First-principles data

## Dy5S4 (R-3m)
r²SCAN results
remark: 4f moments left out; the magnetic order is undecided
net magnetic moment: 0.00 μB per atom

## Ni5SbSe2 (I4/mmm)
r²SCAN+rVV10 results
net magnetic moment: 0.00 μB per atom

## LuThNi10 (Pmmm)
r²SCAN results
net magnetic moment: 0.28 μB per atom

## Ag8Al7CrO16 (P-3m1)
r²SCANh results
net magnetic moment: 0.00 μB per atom

## BaCu2Ga3 (Cmcm)
r²SCAN results
net magnetic moment: 0.00 μB per atom

## HfAl4C4 (P-3m1)
r²SCAN results
net magnetic moment: 0.00 μB per atom

## Sc3Mg3In2 (P4/mmm)
r²SCAN+rVV10 results
remark: the magnetic order is undecided
net magnetic moment: 0.00 μB per atom

## TiGa15Bi8P8 (C2)
r²SCAN+rVV10 results
remark: the magnetic order is undecided
net magnetic moment: 0.03 μB per atom

## Ti2MoIr (Fm-3m)
LDA results
net magnetic moment: 0.00 μB per atom

## Y4SbS2 (Cmcm)
r²SCAN results
net magnetic moment: 0.00 μB per atom

## La3RuTl (P6_3/m)
r²SCAN results
net magnetic moment: 0.00 μB per atom

## V3Ru4Si (R-3m)
r²SCAN results
net magnetic moment: 0.21 μB per atom

## MgMnTe2 (P-3m1)
r²SCAN+rVV10 results
net magnetic moment: 0.00 μB per atom

## Ag6SnF12 (R-3)
r²SCAN+rVV10 results
remark: the magnetic order is undecided
net magnetic moment: 0.11 μB per atom

## maricite-type NaCoPO4
r²SCAN+rVV10 results
net magnetic moment: 0.00 μB per atom

## NiAs-type NbS
r²SCAN results
net magnetic moment: 0.00 μB per atom

## LaRh3B2 (P6/mmm)
r²SCAN results
net magnetic moment: 0.00 μB per atom

## Au6InAl2 (C2/c)
r²SCAN+rVV10 results
net magnetic moment: 0.00 μB per atom

## Sr3Ga3Ge2TaO14 (P321)
r²SCAN results
net magnetic moment: 0.00 μB per atom

## olivine-type Cd2GeO4 (Pnma)
r²SCAN results
net magnetic moment: 0.00 μB per atom

## Ta2CSe2 (P-3m1)
vdW-DF-cx results
net magnetic moment: 0.00 μB per atom

## Ga4SnSb2S (I-42m)
r²SCAN+rVV10 results
net magnetic moment: 0.00 μB per atom

## Pb2ZrTiO6 (P4mm)
r²SCAN+rVV10 results
net magnetic moment: 0.00 μB per atom

## YCuTe2 (C2/m)
r²SCAN+rVV10 results
net magnetic moment: 0.00 μB per atom